Task: estimate the HSE06 result for Ba_Hf-Vac_O in monoclinic HfO2 in P21/c, no. 14 (O site with 3 Hf ligands, mean bond length 2.08 Å, net spin moment 0 μB when the charge is 0 and 1 μB when it is -1) (remark: from an extrapolated curve; such barriers missed their lab check, and real ones can be far lower).
Answer: classical capture barrier from the configuration-coordinate curves (electron capture at charge 0) 0.02 eV and Marcus capture barrier (electron capture at charge 0) 0.02 eV

Task: estimate the DD-r²SCAN result for the O_N defect in sinoite (Si2N2O) (net spin moment: 0 μB for charge -1, 1 μB for charge -2, metastable defect configuration for charge -2) (remark: one charge is never the lowest (negative U); the carrier changes its orbital on the way; such barriers missed their lab check, and real ones can be far lower).
Answer: classical capture barrier from the configuration-coordinate curves (electron capture at charge -1) 0.23 eV and Marcus capture barrier (electron capture at charge -1) 0.22 eV

Task: estimate the r2SCAN result for the Ni_Zr defect in monoclinic ZrO2 (net spin moment: 1 μB for charge -1, 2 μB for charge -2) (remark: such barriers missed their lab check, and real ones can be far lower).
Answer: classical capture barrier from the configuration-coordinate curves (electron capture at charge -1) 0.84 eV and Marcus capture barrier (electron capture at charge -1) 0.98 eV

Q: What does DD-r²SCAN give for Cu on Al's site in α-Al2O3 in R-3c (net spin 1 μB at charge -1 and 0 μB at charge -2) (remark: such barriers missed their lab check, and real ones can be far lower)?
A: The classical capture barrier from the configuration-coordinate curves (electron capture at charge -1) is 1.05 eV and the Marcus capture barrier (electron capture at charge -1) is 0.65 eV.

Task: estimate the r2SCAN result for N on O's site in rhombohedral LaAlO3 in R-3c (net spin 2 μB at charge +1 and 1 μB at charge 0) (remark: one charge is never the lowest (negative U); the spin is unsure; the carrier changes its orbital on the way; from an extrapolated curve; such barriers missed their lab check, and real ones can be far lower).
Answer: classical capture barrier from the configuration-coordinate curves (electron capture at charge +1) 2.18 eV

Q: What does HISS give for the Co_Si defect in 3C-SiC (net spin moment: 0 μB for charge +1, 1 μB for charge 0) (remark: from an extrapolated curve; such barriers missed their lab check, and real ones can be far lower)?
A: The classical capture barrier from the configuration-coordinate curves (electron capture at charge +1) is 1.50 eV.

Q: What does r2SCAN give for Vac_N-H_i in beta-Si3N4 (N site with 3 Si ligands, mean bond length 1.73 Å, net spin moment 0 μB when the charge is 0 and 1 μB when it is -1, metastable geometry at charge -1) (remark: one charge is never the lowest (negative U); from an extrapolated curve; such barriers missed their lab check, and real ones can be far lower)?
A: The classical capture barrier from the configuration-coordinate curves (electron capture at charge 0) is 0.00 eV.

Task: estimate the r2SCAN result for the Be_Ga defect in β-Ga2O3 in C2/m, no. 12 (Ga site with 4 O ligands, mean bond length 1.84 Å, net spin moment 2 μB when the charge is +1 and 1 μB when it is 0) (remark: the same atoms are lower as another defect; one charge would lose its carrier to a band; from an extrapolated curve; such barriers missed their lab check, and real ones can be far lower).
Answer: classical capture barrier from the configuration-coordinate curves (electron capture at charge +1) 2.33 eV and Marcus capture barrier (electron capture at charge +1) 2.35 eV

Q: What does HSE06 give for Au on Si's site next to interstitial Cr in diamond cubic Si in Fd-3m (net spin 2 μB at charge +1 and 3 μB at charge 0) (remark: may be a broken-symmetry spin state; from an extrapolated curve; such barriers missed their lab check, and real ones can be far lower)?
A: The classical capture barrier from the configuration-coordinate curves (electron capture at charge +1) is 1.90 eV.

Task: estimate the DD-r²SCAN result for Vac_Si-H_i in quartz (SiO2) in P3221, no. 154 (net spin moment: 2 μB for charge +1, 1 μB for charge 0) (remark: one vibration describes it poorly; such barriers missed their lab check, and real ones can be far lower).
Answer: classical capture barrier from the configuration-coordinate curves (electron capture at charge +1) 2.31 eV, Marcus capture barrier (electron capture at charge +1) 0.54 eV, classical capture barrier from the configuration-coordinate curves (hole capture at charge 0) 0.41 eV and Marcus capture barrier (hole capture at charge 0) 0.01 eV

Task: estimate the HISS result for the Mn_Ge defect in rutile GeO2 (net spin moment: 3 μB for charge 0, 4 μB for charge -1) (remark: such barriers missed their lab check, and real ones can be far lower).
Answer: classical capture barrier from the configuration-coordinate curves (electron capture at charge 0) 0.21 eV, Marcus capture barrier (electron capture at charge 0) 0.25 eV, classical capture barrier from the configuration-coordinate curves (hole capture at charge -1) 0.51 eV and Marcus capture barrier (hole capture at charge -1) 0.39 eV

Q: What does HISS give for Vac_Ga-F_i in wurtzite GaN (net spin moment: 1 μB for charge +1, 2 μB for charge 0) (remark: the spin is unsure; may be a broken-symmetry spin state; the same atoms are lower as another defect; such barriers missed their lab check, and real ones can be far lower)?
A: The classical capture barrier from the configuration-coordinate curves (hole capture at charge 0) is 0.26 eV and the Marcus capture barrier (hole capture at charge 0) is 0.24 eV.

Q: What does HSE06 give for Ir on Ga's site in zinc-blende GaP in F-43m (net spin 1 μB at charge +1 and 0 μB at charge 0) (remark: the spin is unsure; such barriers missed their lab check, and real ones can be far lower)?
A: The classical capture barrier from the configuration-coordinate curves (hole capture at charge 0) is 0.17 eV and the Marcus capture barrier (hole capture at charge 0) is 0.14 eV.

Q: What does HSE06 give for the Y_Ti defect in anatase TiO2 (net spin moment: 2 μB for charge +1, 1 μB for charge 0) (remark: the same atoms are lower as another defect; from an extrapolated curve; such barriers missed their lab check, and real ones can be far lower)?
A: The classical capture barrier from the configuration-coordinate curves (electron capture at charge +1) is 0.29 eV and the Marcus capture barrier (electron capture at charge +1) is 0.32 eV.

Task: estimate the r2SCAN result for the Vac_B defect in h-BN in P63/mmc, no. 194 (net spin moment: 1 μB for charge -2, 0 μB for charge -3, metastable defect configuration for charge -3) (remark: an unsure charge correction; such barriers missed their lab check, and real ones can be far lower).
Answer: classical capture barrier from the configuration-coordinate curves (electron capture at charge -2) 0.06 eV and Marcus capture barrier (electron capture at charge -2) 0.06 eV

Q: What does DD-r²SCAN give for B on Si's site in HfSiO4 in I41/amd (net spin 2 μB at charge +1 and 1 μB at charge 0) (remark: the same atoms are lower as another defect; the carrier changes its orbital on the way; from an extrapolated curve; such barriers missed their lab check, and real ones can be far lower)?
A: The classical capture barrier from the configuration-coordinate curves (hole capture at charge 0) is 0.00 eV.

Task: estimate the DD-r²SCAN result for the S_Zn defect in zinc-blende ZnS (net spin moment: 1 μB for charge +1, 0 μB for charge 0) (remark: the carrier changes its orbital on the way; from an extrapolated curve; such barriers missed their lab check, and real ones can be far lower).
Answer: classical capture barrier from the configuration-coordinate curves (hole capture at charge 0) 0.06 eV

Q: What does DD-r²SCAN give for Y_Zr-Vac_O in ordered Hf0.5Zr0.5O2 in Pc, no. 7 (1Hf+2Zr-coordinated O site (mean 2.11 Å), net spin polarization 1 μB in the +2 charge state and 0 μB in the +1 charge state) (remark: the host also self-traps holes; from an extrapolated curve; such barriers missed their lab check, and real ones can be far lower)?
A: The classical capture barrier from the configuration-coordinate curves (hole capture at charge +1) is 0.04 eV and the Marcus capture barrier (hole capture at charge +1) is 0.05 eV.

Task: estimate the DD-r²SCAN result for W_In-Vac_Ga in InGaZnO4 in P2/m, no. 10 (cations ordered, In site, first shell of 6 O with mean distance 2.19 Å, m_tot = 0 μB at q = 0 and 1 μB at q = -1, metastable (not lowest-energy) state at q = 0) (remark: the same atoms are lower as another defect; such barriers missed their lab check, and real ones can be far lower).
Answer: classical capture barrier from the configuration-coordinate curves (electron capture at charge 0) 0.04 eV, Marcus capture barrier (electron capture at charge 0) 0.03 eV, classical capture barrier from the configuration-coordinate curves (hole capture at charge -1) 1.61 eV and Marcus capture barrier (hole capture at charge -1) 0.92 eV

Q: What does HSE06 give for a vacancy of Cd in zinc-blende CdTe in F-43m (net spin 1 μB at charge -1 and 0 μB at charge -2) (remark: one charge is never the lowest (negative U); such barriers missed their lab check, and real ones can be far lower)?
A: The classical capture barrier from the configuration-coordinate curves (electron capture at charge -1) is 0.38 eV.

Task: estimate the DD-r²SCAN result for the Co_Mg defect in rock-salt MgO (net spin moment: 1 μB for charge +2, 0 μB for charge +1) (remark: the spin is unsure; a lower electronic state was found; such barriers missed their lab check, and real ones can be far lower).
Answer: classical capture barrier from the configuration-coordinate curves (hole capture at charge +1) 0.02 eV and Marcus capture barrier (hole capture at charge +1) 0.01 eV

Q: What does DD-r²SCAN give for the Fe_Y defect in cubic Y2O3 in Ia-3, no. 206 (Y site with 6 O ligands, mean bond length 2.28 Å, net spin moment 3 μB when the charge is +2 and 4 μB when it is +1) (remark: the host also self-traps holes; such barriers missed their lab check, and real ones can be far lower)?
A: The classical capture barrier from the configuration-coordinate curves (hole capture at charge +1) is 0.00 eV and the Marcus capture barrier (hole capture at charge +1) is 0.00 eV.

Q: What does r2SCAN give for Ca on Al's site next to interstitial H in wurtzite AlN in P63mc (net spin 0 μB at charge 0 and 1 μB at charge -1, in a metastable form at charge -1) (remark: one charge is never the lowest (negative U); one vibration describes it poorly; such barriers missed their lab check, and real ones can be far lower)?
A: The classical capture barrier from the configuration-coordinate curves (hole capture at charge -1) is 0.46 eV.

Task: estimate the HISS result for the F_O defect in C-type Sc2O3 (net spin moment: 1 μB for charge 0, 0 μB for charge -1) (remark: such barriers missed their lab check, and real ones can be far lower).
Answer: classical capture barrier from the configuration-coordinate curves (electron capture at charge 0) 0.07 eV and Marcus capture barrier (electron capture at charge 0) 0.07 eV